First-principles data

Crystal & Symmetry & Case & Method & Result \\
\hline
Mo3Al2C(110) surface & P4132 & - & the study of adsorption in BEEF-vdW (on RPBE's structures) & spread of the adsorption energy of H over BEEF-vdW's ensemble 0.08 eV; spread of the adsorption energy of N over BEEF-vdW's ensemble 0.20 eV; spread of the adsorption energy of H less that of N over BEEF-vdW's ensemble 0.23 eV \\
Hf5N4(001) surface & I4/m & - & the study of adsorption in BEEF-vdW (on RPBE's structures) & spread of the adsorption energy of H over BEEF-vdW's ensemble 0.10 eV \\
Pd3S4 & Fd-3m & (331) surface & the study of adsorption in BEEF-vdW (on RPBE's structures) & spread of the adsorption energy of H over BEEF-vdW's ensemble 0.15 eV; spread of the adsorption energy of CO over BEEF-vdW's ensemble 0.16 eV; spread of the adsorption energy of H less that of CO over BEEF-vdW's ensemble 0.11 eV \\
Sr2Au3In6(11-21) surface & P-62m & - & the study of adsorption in BEEF-vdW (on RPBE's structures) & spread of the adsorption energy of H over BEEF-vdW's ensemble 0.10 eV; spread of the adsorption energy of O over BEEF-vdW's ensemble 0.41 eV; spread of the adsorption energy of H less that of O over BEEF-vdW's ensemble 0.46 eV \\
SrMgPt(101) surface & Pnma & - & the study of adsorption in BEEF-vdW (on RPBE's structures) & spread of the adsorption energy of H over BEEF-vdW's ensemble 0.07 eV; spread of the adsorption energy of CO over BEEF-vdW's ensemble 0.18 eV; spread of the adsorption energy of H less that of CO over BEEF-vdW's ensemble 0.14 eV \\
Sc2AuZn(100) surface & P4/mmm & - & the study of adsorption in BEEF-vdW (on RPBE's structures) & spread of the adsorption energy of H over BEEF-vdW's ensemble 0.08 eV; spread of the adsorption energy of CO over BEEF-vdW's ensemble 0.26 eV; spread of the adsorption energy of H less that of CO over BEEF-vdW's ensemble 0.20 eV \\
ZrTiMo(110) surface & I4mm & slab: large & the study of adsorption in BEEF-vdW (on RPBE's structures) & spread of the adsorption energy of H over BEEF-vdW's ensemble 0.05 eV \\
Mn3Fe(110) surface & Pmmm & - & the study of adsorption in BEEF-vdW (on RPBE's structures) & spread of the adsorption energy of H over BEEF-vdW's ensemble 0.08 eV; spread of the adsorption energy of N over BEEF-vdW's ensemble 0.34 eV; spread of the adsorption energy of H less that of N over BEEF-vdW's ensemble 0.28 eV \\
Sc5Ir4Si10(110) surface & P4/mbm & - & the study of adsorption in BEEF-vdW (on RPBE's structures) & spread of the adsorption energy of H over BEEF-vdW's ensemble 0.09 eV; spread of the adsorption energy of CO over BEEF-vdW's ensemble 0.20 eV; spread of the adsorption energy of H less that of CO over BEEF-vdW's ensemble 0.18 eV \\
Ta2CuGa3(11-20) surface & P63/mmc & - & the study of adsorption in BEEF-vdW (on RPBE's structures) & spread of the adsorption energy of H over BEEF-vdW's ensemble 0.07 eV \\
Zr3Ir5Be2(311) surface & P4/mbm & slab: large & the study of adsorption in BEEF-vdW (on RPBE's structures) & spread of the adsorption energy of H over BEEF-vdW's ensemble 0.06 eV \\
AuAs2(100) surface & C2/c & - & the study of adsorption in BEEF-vdW (on RPBE's structures) & spread of the adsorption energy of H over BEEF-vdW's ensemble 0.08 eV; spread of the adsorption energy of OOH over BEEF-vdW's ensemble 0.22 eV; spread of the adsorption energy of H less that of OOH over BEEF-vdW's ensemble 0.23 eV \\
Ru7IrO16(010) surface & Immm & - & the study of adsorption in BEEF-vdW (on RPBE's structures) & spread of the adsorption energy of H over BEEF-vdW's ensemble 0.16 eV \\
kotulskite (palladium monotelluride) & P63/mmc & (10-10) facet & the study of adsorption in BEEF-vdW (on RPBE's structures) & spread of the adsorption energy of H over BEEF-vdW's ensemble 0.12 eV; spread of the adsorption energy of S over BEEF-vdW's ensemble 0.18 eV; spread of the adsorption energy of H less that of S over BEEF-vdW's ensemble 0.10 eV \\
WMoB(100) surface & Fmmm & - & the study of adsorption in BEEF-vdW (on RPBE's structures) & spread of the adsorption energy of H over BEEF-vdW's ensemble 0.06 eV; spread of the adsorption energy of CO over BEEF-vdW's ensemble 0.30 eV; spread of the adsorption energy of H less that of CO over BEEF-vdW's ensemble 0.28 eV \\
Tm5Rh4Ge10 & P4/mbm & (110) surface, slab: large & the study of adsorption in BEEF-vdW (on RPBE's structures) & spread of the adsorption energy of H over BEEF-vdW's ensemble 0.07 eV \\
Hf2Si (dihafnium silicide) & I4/mcm & (211) facet & the study of adsorption in BEEF-vdW (on RPBE's structures) & spread of the adsorption energy of H over BEEF-vdW's ensemble 0.08 eV \\
HfZr3(40-41) surface & P6/mmm & slab: large & the study of adsorption in BEEF-vdW (on RPBE's structures) & spread of the adsorption energy of H over BEEF-vdW's ensemble 0.09 eV \\
PdSi (palladium monosilicide) & P213 & (100) facet & the study of adsorption in BEEF-vdW (on RPBE's structures) & spread of the adsorption energy of H over BEEF-vdW's ensemble 0.43 eV; spread of the adsorption energy of CO over BEEF-vdW's ensemble 0.36 eV; spread of the adsorption energy of H less that of CO over BEEF-vdW's ensemble 0.11 eV \\
Mo3C2(01-12) surface & R-3c & - & the study of adsorption in BEEF-vdW (on RPBE's structures) & spread of the adsorption energy of H over BEEF-vdW's ensemble 0.06 eV; spread of the adsorption energy of N over BEEF-vdW's ensemble 0.12 eV; spread of the adsorption energy of H less that of N over BEEF-vdW's ensemble 0.09 eV \\
ZrTe4(110) surface & P4/mcc & - & the study of adsorption in BEEF-vdW (on RPBE's structures) & spread of the adsorption energy of H over BEEF-vdW's ensemble 0.10 eV; spread of the adsorption energy of S over BEEF-vdW's ensemble 0.11 eV; spread of the adsorption energy of H less that of S over BEEF-vdW's ensemble 0.13 eV \\
Fe3CoAl4(104) surface & P4/mmm & - & the study of adsorption in BEEF-vdW (on RPBE's structures) & spread of the adsorption energy of H over BEEF-vdW's ensemble 0.06 eV; spread of the adsorption energy of S over BEEF-vdW's ensemble 0.15 eV; spread of the adsorption energy of H less that of S over BEEF-vdW's ensemble 0.12 eV \\
Ti8C4N(0001) surface & R-3m & slab: large & the study of adsorption in BEEF-vdW (on RPBE's structures) & spread of the adsorption energy of H over BEEF-vdW's ensemble 0.09 eV \\
W2N (ditungsten nitride) & P63/mmc & (0001) facet & the study of adsorption in BEEF-vdW (on RPBE's structures) & spread of the adsorption energy of H over BEEF-vdW's ensemble 0.09 eV \\
fcc iron(111) surface & Fm-3m & - & the study of adsorption in BEEF-vdW (on RPBE's structures) & spread of the adsorption energy of H over BEEF-vdW's ensemble 0.07 eV; spread of the adsorption energy of Cl over BEEF-vdW's ensemble 0.14 eV; spread of the adsorption energy of H less that of Cl over BEEF-vdW's ensemble 0.15 eV \\
Zr2TcRu(110) surface & Fm-3m & - & the study of adsorption in BEEF-vdW (on RPBE's structures) & spread of the adsorption energy of H over BEEF-vdW's ensemble 0.06 eV \\
ε-Cu3Sb & Pmmn & (001) surface & the study of adsorption in BEEF-vdW (on RPBE's structures) & spread of the adsorption energy of H over BEEF-vdW's ensemble 0.12 eV; spread of the adsorption energy of OOH over BEEF-vdW's ensemble 0.35 eV; spread of the adsorption energy of H less that of OOH over BEEF-vdW's ensemble 0.41 eV \\
Co3AlSi5(11-2) surface & C2/c & - & the study of adsorption in BEEF-vdW (on RPBE's structures) & spread of the adsorption energy of H over BEEF-vdW's ensemble 0.07 eV; spread of the adsorption energy of S over BEEF-vdW's ensemble 0.11 eV; spread of the adsorption energy of H less that of S over BEEF-vdW's ensemble 0.13 eV \\
MgAlSi(001) surface & Pnma & - & the study of adsorption in BEEF-vdW (on RPBE's structures) & spread of the adsorption energy of H over BEEF-vdW's ensemble 0.13 eV; spread of the adsorption energy of S over BEEF-vdW's ensemble 0.23 eV; spread of the adsorption energy of H less that of S over BEEF-vdW's ensemble 0.18 eV \\
HfTa5C5(010) surface & C2/m & - & the study of adsorption in BEEF-vdW (on RPBE's structures) & spread of the adsorption energy of H over BEEF-vdW's ensemble 0.11 eV \\
Zr5BBi3(10-10) surface & P63/mcm & - & the study of adsorption in BEEF-vdW (on RPBE's structures) & spread of the adsorption energy of H over BEEF-vdW's ensemble 0.07 eV \\
Fe4Pt & I4/m & (100) surface & the study of adsorption in BEEF-vdW (on RPBE's structures) & spread of the adsorption energy of H over BEEF-vdW's ensemble 0.07 eV; spread of the adsorption energy of N over BEEF-vdW's ensemble 0.28 eV; spread of the adsorption energy of H less that of N over BEEF-vdW's ensemble 0.22 eV \\